Computed values

Within DD-RSH-CAM with spin-orbit coupling, PbCl2-type BaBr2 (on the r2SCAN+rVV10 structure) is found to have a calculated band gap Eg of 6.5 eV.

In experiments on BeS (F-43m), the band gap is 5.5 eV. zinc-blende BeS (on the r2SCAN structure) was studied in HISS, where its calculated band gap Eg equals 4.6 eV.